First-principles data

Crystal  Space group  Case  Theory  Remark  Result
AlN(0001) with 0.75 ML NH2 + 0.25 ML NH3 on the surface Al atoms  -  reaction Mo(CO)6 → Mo(CO)5* + CO, 1.00 nm² cell, gas at 10 Pa  transition-state theory on ωB97M-V//r2SCAN+rVV10  r2SCAN+rVV10 missed its lab check on sticking probabilities; the polar slab has an unscreened field  common logarithm of the net per-site reaction rate in s⁻¹ at 150 °C, competition from other reactions ignored -10.4; common logarithm of the net per-site reaction rate in s⁻¹ at 250 °C, competition from other reactions ignored -8.3; common logarithm of the net per-site reaction rate in s⁻¹ at 350 °C, competition from other reactions ignored -6.9; common logarithm of the net per-site reaction rate in s⁻¹ at 450 °C, competition from other reactions ignored -5.9
gas-phase dissociative ionization e⁻ + MoO2(OEt) → MoO2 + OEt⁺ (rearranged) + 2 e⁻  -  -  PBE0-D3(BJ)//ωB97X-D3(BJ)  not checked against measurements  reaction threshold energy from thermochemistry at 0 K 10.71 eV
tetragonal Cu3AsSe4  I-42m  r2SCAN structure  r2SCAN + SOC + Boltzmann transport with a constant mean free path  not checked against measurements  three-axis average of the transverse orbital MR at a field-mean free path product of 100 T nm 2.0 %; three-axis average of the transverse orbital MR at a field-mean free path product of 1000 T nm 69 %; relative resistivity change from orbital motion in a longitudinal magnetic field, averaged over three axes at Bℓ = 100 T nm 1.5 %; relative resistivity change from orbital motion in a longitudinal magnetic field, averaged over three axes at Bℓ = 1000 T nm 25 %
gaseous HF  -  name: hydrogen fluoride  ωB97M-V//ωB97X-D3(BJ)  not checked against measurements  adiabatic IP 15.87 eV
CH2CH adsorbed on Si-terminated C49-TiSi2(021) (axes a < c < b)  -  -  rev-vdW-DF2  -  minimum adsorbate–surface C–Si distance 1.86 Å; minimum adsorbate–surface C–Ti distance 2.42 Å; longest intra-adsorbate C-H bond length 1.10 Å; C–C bond length in the adsorbate 1.37 Å
ZrCl4 on unpassivated, bare Rh(111)  -  coverage 1.01 per nm², intact  vdW-DF2  -  shortest Zr-Rh bond length between adsorbate and surface 2.52 Å
rutile SnO2  -  tantalum incorporated on the tin sublattice, charge +1, no free-carrier scattering, 1e20 defects/cm³  r2SCAN + T-matrix and Boltzmann transport  this method missed its lab check on dopants that give free carriers  average defect scattering rate of 1.5 THz phonons from mass contrast alone 0.28 ns⁻¹; average defect scattering rate of 2 THz phonons from mass contrast alone 1.3 ns⁻¹; average defect scattering rate of 3 THz phonons from mass contrast alone 18 ns⁻¹; average defect scattering rate of 4 THz phonons from mass contrast alone 17 ns⁻¹; average defect scattering rate of 6 THz phonons from mass contrast alone 13 ns⁻¹; average defect scattering rate of 8 THz phonons from mass contrast alone 11 ns⁻¹
AlN, layered hexagonal, buckling suppressed by constraint, cation-site dopants Sr (4.17%) and Sn (4.17%)  -  stress-free, one quasi-random Al44Sr2Sn2N48 cell  r2SCAN  not checked against measurements  a 3.345 Å; lattice parameter c 4.262 Å
amorphous oxide of In and Zn in the atomic ratio 2:1  -  O atom (bonded to 2 In and 2 Zn; to 1 In and 2 Zn without the defect; 2.63 Å from the defect) at an O vacancy holding two H (charge 0; as two H on metals; the missing O was bonded to 4 In; nearest metals In at 2.1 Å, In at 2.2 Å, In at 2.7 Å, In at 3.0 Å and In at 3.5 Å)  r2SCAN  such values missed their lab check; a learned potential made the glass; the structure isn't a minimum in HSE06  ¹⁷O quadrupole coupling constant (C_Q) -3.57 MHz; EFG asymmetry parameter η 0.13
SO2 adsorbed on α-cristobalite SiO2(101) with a mixed termination of 2.4 trimethylsiloxy and 2.4 OH nm⁻²  -  coverage 0.61 per nm², reacted: CH3SO2 (with CH3 from the surface, on Si)  rev-vdW-DF2//r2SCAN+rVV10  not checked against measurements; one of several forms of this termination; other products may be lower  reactive adsorption energy E_ads vs. gas-phase adsorbate (more negative = stronger binding) -1.09 eV
reaction TiCp(NH)Cl2* → TiCpNCl2* + H* on N/Ti-terminated TiN(100)  -  -  harmonic transition-state theory on optB88-vdW//rev-vdW-DF2  the same calculation in rev-vdW-DF2 missed its lab check on barriers  base-10 logarithm of the forward reaction rate constant in s⁻¹ at 200 °C 2.4; base-10 logarithm of the forward reaction rate constant in s⁻¹ at 300 °C 4.3; base-10 logarithm of the forward reaction rate constant in s⁻¹ at 400 °C 5.5; log10 of the reverse rate constant in s⁻¹ at 300 °C, per site at unit coverages 7.5
HCHO* dissociation to HCO* + H* on F/Ir(111) with 13.6 F atoms/nm²  -  1.03 nm² cell  RPBE//rev-vdW-DF2  not checked against measurements  ΔrE for separately adsorbed species -0.08 eV
an isolated pair of neutral F and Xe atoms  -  lowest electronic state found, head-on collision, by centre-of-mass energy  scalar-relativistic Hartree-Fock  not checked against measurements  minimum approach distance at an energy of 3 eV 1.789 Å; minimum approach distance at an energy of 10 eV 1.455 Å; minimum approach distance at an energy of 30 eV 1.209 Å; minimum approach distance at an energy of 100 eV 0.961 Å; minimum approach distance at an energy of 300 eV 0.728 Å; minimum approach distance at an energy of 1000 eV 0.4927 Å
tetragonal CaCo2Si2  I4/mmm  -  LAK  not checked against measurements  (ρ₀λ)_a, constant mean free path 19.1 ×10⁻¹⁶ Ω m²; ρ₀λ product along c (constant mean free path approximation) 12.7 ×10⁻¹⁶ Ω m²; ρλ averaged over directions at constant λ 16.3 ×10⁻¹⁶ Ω m²
slab model of the monoclinic Hf0.5Zr0.5O2 (001) surface (P21/c, free-standing, 8 cation layers)  -  Hf and Zr in alternate planes, with 2 × (O replaced by 2 F) on each face per 27 Å² cell  one-shot HSE06 on r2SCAN+rVV10 orbitals and geometries  not checked against measurements  surface energy (mean of both faces, relative to the crystal and free HF and H2O at 0 K) -0.97 J/m^2; E_form referenced to monoclinic P21/c bulk and free molecular HF and H2O at 0 K -201.8 meV per cation; E(parent bulk) − E(monoclinic P21/c bulk) 0.1 meV per cation; total-energy change per oxygen atom of the bare film replaced by 2 F, with uptake of HF and release of H2O (exothermic if negative) -2.091 eV; ΔIP vs. bare film (bulk VBM reference, mean of both surfaces) 1.76 eV
clean GaP(110)  -  reaction SiH4(g) → SiH3* + H* (dissociative adsorption; SiH3 goes to the P atom and H to the Ga atom) at two bonded surface atoms (bare Ga and bare P), 1.25 nm² cell  rev-vdW-DF2//r2SCAN+rVV10  r2SCAN+rVV10 missed its lab check on barriers  intrinsic activation energy (adsorbed state to transition state) 1.13 eV; barrier height measured from the separated reactants 0.78 eV; ΔE‡_rev 1.60 eV; overall Ea (max. rise from any state to a later state) 1.13 eV